Pd$_7$Se$_2$ (space group P2$_1$/c), at the r2SCAN equilibrium geometry, lattice constants ordered b < a < c
functional: r2SCAN + spin-orbit coupling + Boltzmann transport with a constant mean free path
remark: not checked against measurements
orbital contribution to the transverse MR ratio (3-axis avg., B·λ = 100 T·nm): 3.3 %
orbital contribution to the transverse MR ratio (3-axis avg., B·λ = 1000 T·nm): 78 %
orbital Δρ/ρ (B ∥ I, three-axis average, Bℓ = 100 T nm): 1.9 %
orbital Δρ/ρ (B ∥ I, three-axis average, Bℓ = 1000 T nm): 37 %

Ca4Rh3H12 (space group Im-3m), r2SCAN structure
functional: LAK + Boltzmann transport with a constant mean free path
remark: not checked against measurements
orbital contribution to the transverse MR ratio (3-axis avg., B·λ = 100 T·nm): 1.4 %
orbital contribution to the transverse MR ratio (3-axis avg., B·λ = 1000 T·nm): 30 %
orbital Δρ/ρ (B ∥ I, three-axis average, Bℓ = 100 T nm): 0.15 %
orbital Δρ/ρ (B ∥ I, three-axis average, Bℓ = 1000 T nm): 1.1 %

Sr3Al2Si2 (space group Immm), r2SCAN structure, axes a < b < c
functional: PBEsol + Boltzmann transport with a constant mean free path
remark: not checked against measurements
orbital contribution to the transverse MR ratio (3-axis avg., B·λ = 100 T·nm): 0.72 %
orbital contribution to the transverse MR ratio (3-axis avg., B·λ = 1000 T·nm): 31 %
orbital Δρ/ρ (B ∥ I, three-axis average, Bℓ = 100 T nm): 0.25 %
orbital Δρ/ρ (B ∥ I, three-axis average, Bℓ = 1000 T nm): 6.6 %

BaNiO3-type barium titanium selenide, r²SCAN geometry
functional: LAK + Boltzmann transport with a constant mean free path
remark: not checked against measurements; without dispersion, so weakly bound layers or chains may lie too far apart; its Fermi surface is small, so slight doping could change this greatly
orbital contribution to the transverse MR ratio (3-axis avg., B·λ = 100 T·nm): 6.5 %
orbital contribution to the transverse MR ratio (3-axis avg., B·λ = 1000 T·nm): 140 %
orbital Δρ/ρ (B ∥ I, three-axis average, Bℓ = 100 T nm): 3.1 %
orbital Δρ/ρ (B ∥ I, three-axis average, Bℓ = 1000 T nm): 36 %

La$_3$B$_2$N$_4$ (space group Immm), crystal structure from r²SCAN, cell edges a, b, c in order of increasing length
functional: LAK + Boltzmann transport with a constant mean free path
remark: not checked against measurements
orbital contribution to the transverse MR ratio (3-axis avg., B·λ = 100 T·nm): 0.35 %
orbital contribution to the transverse MR ratio (3-axis avg., B·λ = 1000 T·nm): 16 %
orbital Δρ/ρ (B ∥ I, three-axis average, Bℓ = 100 T nm): 0.089 %
orbital Δρ/ρ (B ∥ I, three-axis average, Bℓ = 1000 T nm): 5.2 %

OsSi (space group Pm-3m), r2SCAN structure
functional: HSE06 + Boltzmann transport with a constant mean free path
remark: not checked against measurements
orbital contribution to the transverse MR ratio (3-axis avg., B·λ = 100 T·nm): 2.0 %
orbital contribution to the transverse MR ratio (3-axis avg., B·λ = 1000 T·nm): 39 %
orbital Δρ/ρ (B ∥ I, three-axis average, Bℓ = 100 T nm): 0.94 %
orbital Δρ/ρ (B ∥ I, three-axis average, Bℓ = 1000 T nm): 12 %

Pt$_5$AlP (space group P4/mmm), r²SCAN geometry
functional: LAK + Boltzmann transport with a constant mean free path
remark: not checked against measurements
orbital contribution to the transverse MR ratio (3-axis avg., B·λ = 100 T·nm): 1.5 %
orbital contribution to the transverse MR ratio (3-axis avg., B·λ = 1000 T·nm): 46 %
orbital Δρ/ρ (B ∥ I, three-axis average, Bℓ = 100 T nm): 0.39 %
orbital Δρ/ρ (B ∥ I, three-axis average, Bℓ = 1000 T nm): 10 %

LuPtAs (space group P63/mmc), r2SCAN structure
functional: r2SCAN + spin-orbit coupling + Boltzmann transport with a constant mean free path
remark: not checked against measurements
orbital contribution to the transverse MR ratio (3-axis avg., B·λ = 100 T·nm): 0.56 %
orbital contribution to the transverse MR ratio (3-axis avg., B·λ = 1000 T·nm): 19 %
orbital Δρ/ρ (B ∥ I, three-axis average, Bℓ = 100 T nm): 0.18 %
orbital Δρ/ρ (B ∥ I, three-axis average, Bℓ = 1000 T nm): 4.8 %